DFT results

## VWPd (P4/nmm)
PBEsol results
remark: doubtful: the cell and its end members may not have kept one structure
mixing energy relative to V2Pd and W2Pd in the P4/nmm structure: 46.07 meV/atom